Simulation summary

At the optB88-vdW//rev-vdW-DF2 level, the Langmuir–Hinshelwood step NH* + O* → OH* + N* on Si-terminated NiSi₂(111) (remark: not checked against measurements) shows a reaction energy with each species adsorbed separately of -0.07 eV. At the transition-state theory on optB88-vdW//r2SCAN+rVV10 level, the reaction Ru(EtCp)2 → C14H17Ru* + H* (by C-H scission; Ru(EtCp)2 = bis(ethylcyclopentadienyl)ruthenium) at a full inhibitor layer of (dimethylamino)trimethylsilane (bound by SiMe3(NMe2) → SiC5H14N* + ½ H2; 2.0 per nm²) on clean Co(0001) (1.47 nm² supercell, gas pressure 10 Pa) (remark: not checked against measurements; assumes that the H is carried off; the inhibitors move aside, over an unknown barrier; with estimated vibrations) shows a log10 of the net rate per site in s⁻¹ at 150 °C, ignoring competing reactions of -0.8, a log10 of the net rate per site in s⁻¹ at 250 °C, ignoring competing reactions of -0.9 and a log10 of the net rate per site in s⁻¹ at 350 °C, ignoring competing reactions of -0.9. According to PBE0-D3(BJ)//ωB97X-D3(BJ), gas-phase negative ion formation via e⁻ + C₂HF₅ → C₂F₅ + H⁻ (parent molecule: pentafluoroethane) (remark: not checked against measurements) has a thermochemical threshold at 0 K of 3.59 eV. According to scalar-relativistic ωB97M-V, the isolated neutral Li–Cd diatomic system (lowest-energy electronic solution found, classical scattering integral over the repulsive part of the pair potential, energy as ECM) (remark: not checked against measurements) has a MTCS at 100 eV of 2.12 Å², a MTCS at 300 eV of 1.09 Å², a MTCS at 1000 eV of 0.464 Å² and a MTCS at 3000 eV of 0.186 Å². At the PBE0-D3(BJ)//ωB97X-D3(BJ) level, the gas-phase dissociative ionization e⁻ + LaCl2(NHMe) → LaCl2 + NHMe⁺ (rearranged) + 2 e⁻ (remark: not checked against measurements) shows a thermochemical threshold at 0 K of 9.89 eV. At the transition-state theory on ωB97M-V//r2SCAN+rVV10 level, methoxo(methyl)bis(methylcyclopentadienyl)hafnium adsorbed on a full inhibitor layer of acetic acid (bound by AcOH + OH* → C2H3O2* + H2O; 6.7 per nm²) on amorphous HfO₂ surface with an OH density of 6.7 nm⁻² (1.19 nm² supercell) (remark: not checked against measurements; one patch of a glass that a learned potential made; with estimated vibrations) shows an Arrhenius activation energy of molecular desorption at 250 °C of 0.91 eV, a 150 °C rate constant for desorption as the intact molecule, as log10(k/s⁻¹) of 7.9, a 250 °C rate constant for desorption as the intact molecule, as log10(k/s⁻¹) of 10.0 and a 350 °C rate constant for desorption as the intact molecule, as log10(k/s⁻¹) of 11.4. According to optB88-vdW//r2SCAN+rVV10, MoOCl4 adsorbed on a full inhibitor layer of aniline (bound by aniline + OH* → C6H6N* + H2O; 4.5 per nm²) on amorphous Al₂O₃ surface with an OH density of 7.2 nm⁻² (1.11 nm² supercell) (remark: not checked against measurements; one patch of a glass that a learned potential made; the adsorbed precursor is ionized, so this holds only at about one per cell; the slab has a lower form) has a molecular adsorption energy (negative if bound) of -0.89 eV. According to transition-state theory on HSE06-D3(BJ)//r2SCAN+rVV10, the reaction C4H10O3P* + H* → BuPO3H2 at a full inhibitor layer of butylphosphonic acid (bound by BuPO3H2 + OH* → PC4H10O3* + H2O; 3.4 per nm²) on amorphous SiO₂ surface with an OH density of 4.1 nm⁻² (1.45 nm² supercell) (remark: r2SCAN+rVV10 missed its lab check on layers' densities and losses; one patch of a glass that a learned potential made; other bonds change too; the slab has a lower form) has a log10 of the backward rate constant (s⁻¹) at 250 °C of 0.2, an Arrhenius desorption energy E_des of the gaseous product, T = 250 °C of 2.78 eV and a log10 of the first-order rate constant for desorption of the gaseous product in s⁻¹ at 250 °C of -6.4. At the r2SCAN + Boltzmann transport level, cubic zirconium monophosphide (remark: this method missed its lab check; the mean free path is too short for Boltzmann transport to be reliable) shows a carrier mean free path of the electrons at 295 K, as the ρλ product over the electron-phonon resistivity of 3.43 nm and an electronic mean free path at 295 K, weighted by contribution to the current of 3.67 nm. According to B3LYP-D4/C-PCM, the second transition state in the aqueous cleavage of the Si-O bond of Si(OH)3-OGa(OH)2(H2O) (a cluster model of a silicate of Ga) by OH⁻ (3 further explicit waters, etchant at 1 mol/L, associative path; at this point: Si-O breaks) has a Si-O bond distance (bond to the leaving group) of 2.251 angstrom and an unsigned wavenumber of the imaginary mode of 149 cm^-1. At the ωB97M(2)//PBE0-D3(BJ) level, the gas-phase reaction HfCl3Br → HfCl3 + Br (remark: not checked against measurements) shows a bond dissociation enthalpy (BDE) at 298 K of 436.8 kJ mol⁻¹. At the r²SCAN level, an O atom (bonded to 1 In and 2 Ga at 1.84 to 2.23 Å) in amorphous In-Ga oxide (In:Ga = 2:1) (defect-free, quenched sample 2) (remark: such values missed their lab check; a learned potential made the glass) shows a ¹⁷O QCC (C_Q) of 6.03 MHz and an electric field gradient asymmetry parameter of 0.23. According to r²SCAN, zinc blende Al0.83Sc0.17N with Ga on 8.33% of the cation sites (stress-free, one quasi-random Al36Sc8Ga4N48 cell) (remark: the same calculation in HSE06 missed its lab check) has a calculated band gap (counting any defect levels) of 3.61 eV. According to transition-state theory on PBEsol, a single Ru adatom at an A step (with a square microfacet) of Ru(0001) (remark: the same calculation in r2SCAN+rVV10 missed its lab check on barriers) has a hopping rate per path along the step edge, at its foot, at 25 °C of 4.7e-09 s⁻¹, a hopping rate per path along the step edge, at its foot, at 100 °C of 8.2e-05 s⁻¹, a hopping rate per path along the step edge, at its foot, at 250 °C of 5.7 s⁻¹ and a hopping rate per path along the step edge, at its foot, at 400 °C of 2700 s⁻¹. At the transition-state theory on PBEsol level, an isolated Ir adatom on 2 ML of pseudomorphic Ir on Rh(111) (remark: not checked against measurements; functionals disagree on its spin; the added element's arrangement is assumed) shows a single-path hopping rate in the most favourable direction at 25 °C of 7e+06 s⁻¹, a single-path hopping rate in the most favourable direction at 100 °C of 8.8e+07 s⁻¹, a single-path hopping rate in the most favourable direction at 250 °C of 1.6e+09 s⁻¹ and a single-path hopping rate in the most favourable direction at 400 °C of 7.8e+09 s⁻¹. At the transition-state theory on rev-vdW-DF2//r2SCAN+rVV10 (no better than guessing on published processes) level, the initial uptake of HfCl4 after the inhibitor benzotriazole (100 Pa; a layer with a one-molecule gap in each cell wherever it stays) on bare W(110) versus amorphous SiO2 with 4.1 OH per nm² (precursor at 10 Pa) (remark: this method missed its lab check on sticking probabilities; first steps on ideal surfaces, not a film's selectivity; one patch of a glass that a learned potential made; the limits are for a further step that takes 1 s or no time; the slab has a lower form; this approach missed its lab check on selectivity; uptake on SiO2 may be too low; uptake on W(110) may be too high) shows a log10 uptake-rate ratio, W(110) over SiO₂, at 150 °C (lower bound) of 0.0 and an upper end of the range of log10(rate on W(110) / rate on SiO₂) for uptake at 150 °C of 3.7. According to r2SCAN-D4//PBE0-D3(BJ), the gas-phase reaction In(OMe)3 → In(OMe)2 + OMe (remark: not checked against measurements) has a bond dissociation enthalpy (BDE) at 298 K of 242.5 kJ mol⁻¹. According to ωB97M-V//PBE0-D3(BJ), the gas-phase reaction TiF4(NCMe) → TiF4 + MeCN (NCMe: acetonitrile) (remark: not checked against measurements) has a bond dissociation enthalpy (BDE) at 298 K of 47.5 kJ mol⁻¹, a Gibbs free energy of reaction at 298 K and 1 bar of 10 kJ mol⁻¹, a Gibbs free energy of reaction at 500 K and 1 bar of -19 kJ mol⁻¹ and a Gibbs free energy of reaction at 700 K and 1 bar of -47 kJ mol⁻¹. According to r2SCAN+rVV10, a free-standing (001) film of 3 cation layers cut from monoclinic (P21/c) Hf0.5Zr0.5O2 (Hf and Zr in alternate planes, bare) (remark: not checked against measurements; it may have no barrier to the lower form; only metastable) has an average bond length in cation layer 1 from the surface with the higher vacuum level of 2.062 angstrom, an average bond length in cation layer 2 from the surface with the higher vacuum level of 2.124 angstrom and an average bond length in cation layer 3 from the surface with the higher vacuum level of 2.060 angstrom. According to r2SCAN on an unrelaxed geometry taken from a crystal, gaseous Co(C13H14) (C13H14 has SMILES c1c[cH-]c(CCCc2ccc[cH-]2)c1) (from the crystal with space group Pc, 2 formula units per primitive cell) has an energy of the S = 3/2 state relative to the S = 1/2 state of 124 kJ/mol and an energy of the S = 5/2 state relative to the S = 1/2 state of 556 kJ/mol. At the r2SCAN+rVV10 level, Sr-doped polar orthorhombic HfO₂ (Pca2₁) with Sr on 3.12% of cation sites and charge-compensating vacancies on 1.56% of O sites (one Hf₃₁SrO₆₃ quasi-random supercell as a single-domain (111) film, equibiaxial strain of +3%, Voigt axes set with 1 on the long axis and 3 on the polarization vector counted from the fluorite structure) (remark: not checked against measurements) shows an elastic stiffness constant C44 of 76 GPa, an elastic stiffness constant C55 of 46 GPa and an elastic stiffness constant C66 of 90 GPa. According to RPBE on rescaled r2SCAN geometries, an added nitrogen atom in amorphous TaN (in one cell, at the most stable site, with nearby atoms Ta 2.05, Ta 2.07, Ta 2.16, Ta 2.22, Ta 2.34 Å away, without zero-point energy) (remark: not checked against measurements; the glass itself settled at a site, which makes this unsure; a most stable site has a host atom moved to another place, and a lower one may have been missed; a learned potential made the glass) has a solution energy Es per dissolved atom at the energetically preferred site, from N₂ gas of -1.15 eV. At the B2GP-PLYP-D3(BJ)//ωB97X-D3(BJ) level, the gas-phase electron-impact dissociative ionization e + WOI → WO⁺ + I + 2e (remark: not checked against measurements) shows a thermochemical threshold at 0 K of 11.06 eV. According to HSE06 on r2SCAN geometries, an In atom (bonded to 6 O; 2.80 Å from the defect) at an O vacancy holding one H (charge -1; as H on metal; the missing O was bonded to 3 In and 1 Ga; nearest metals Ga at 1.4 Å, In at 2.0 Å, In at 2.5 Å, In at 3.6 Å and Ga at 3.9 Å) in amorphous InGaZnO_x (In/Ga/Zn molar ratio 3/1/1) (remark: such values missed their lab check, which had only other elements; a learned potential made the glass; metals trap two of the electrons, and in HSE06 such forms are almost never as stable as charge +1) has a quadrupole coupling constant C_Q of ¹¹⁵In of 164 MHz. According to B3LYP-D4/C-PCM with no outer waters, the aqueous [MoO₂(C₂H₄NO₂)(OH)(H₂O)] complex (distorted octahedral, singlet, ligand bound by 1 O on N and 1 carbonyl O, protonated at amide N; ligand, in any protonation state: acetohydroxamate) has an O–H distance for the bond involving the most positive hydrogen atom of 0.971 angstrom, a ZPE correction of 293.9 kJ mol⁻¹ and a CN(Mo) of 6. According to CCSD(T)//ωB97X-D3(BJ), the gas-phase electron-impact dissociative ionization e + TiClBr → TiBr⁺ + Cl + 2e (remark: not checked against measurements) has a thermochemical threshold at 0 K of 12.13 eV. According to rev-vdW-DF2 on r2SCAN+rVV10 geometries, one Sb atom on free-standing monolayer 1T-PtSe2 with one Pt vacancy (remark: the same calculation in r2SCAN+rVV10 missed its lab check; a much deeper state that heals the lattice may be missing; a lower state that displaces an atom of the sheet isn't counted) has an E_ads at the most favorable site, referenced to the isolated atom, positive for binding of 3.60 eV and an energy of the lowest-energy site referenced to the adatom on the pristine sheet of -2.35 eV. According to B2GP-PLYP-D3(BJ)//ωB97X-D3(BJ), the gas-phase ion-pair dissociation e⁻ + CoH₂F → CoH₂⁺ (rearranged) + F⁻ + e⁻ (remark: not checked against measurements; a ground state's spin is unsure; a species has a lower, rearranged form) has a thermochemical threshold at 0 K of 7.07 eV. At the LAK on r2SCAN geometries level, an In atom (bonded to 5 O; to 6 O without the defect; 2.42 Å from the defect) at an O vacancy holding one H (charge +1; as H on metal; the missing O was bonded to 2 In and 1 Ga; nearest metals Ga at 1.8 Å, In at 2.0 Å, In at 2.4 Å, Zn at 3.2 Å and Zn at 3.3 Å) in amorphous InGaZnO₄ quenched at 3 K/ps (remark: such values missed their lab check, which had only other elements; a learned potential made the glass) shows a quadrupole coupling constant C_Q of ¹¹⁵In of 352 MHz. At the ωB97M-V//ωB97X-D3(BJ) level, the gas-phase dissociative electron attachment e⁻ + GeH3(SiMe3) → GeH2(SiMe3) + H⁻ (remark: not checked against measurements) shows a thermochemical threshold at 0 K of 2.66 eV. According to PBEsol, tetragonal (P42/nmc) HfO2 with Si on 6.25% of the cation sites (clamped to the polar phase's (111) plane at -1% biaxial strain, in its own lowest orientation, one quasi-random Hf30Si2O64 cell) (remark: the same calculation in r2SCAN+rVV10 missed its lab check; the tetragonal cell is distorted, and is tetragonal only on average; linear only in small fields; functionals disagree widely) has an average clamped static dielectric constant of 295.5, a static permittivity normal to the film at fixed strain, with its fourfold axis at about 55° to the film's normal of 626.0, a lowest principal static dielectric constant at constant strain of 21.1, a median principal value of the static relative permittivity tensor, constant strain of 37.8 and a highest principal static k value at fixed strain of 827.5. According to PBEsol on r2SCAN geometries, the recoil ejection of F from the surface of initially clean asymmetric-dimer Si(100)-p(2×2) with F added to a coverage of 1.7 × 10¹⁴ atoms/cm² (PKA: outermost F with 1 F–Si bond to the surface, direction: outward normal, cell: 1.18 nm², temperature: 0 K) (remark: the same calculation in r2SCAN missed its lab check on differences between elements' cohesive energies) has an energy required to fully detach neutral F without re-optimisation of any atomic positions of 6.08 eV.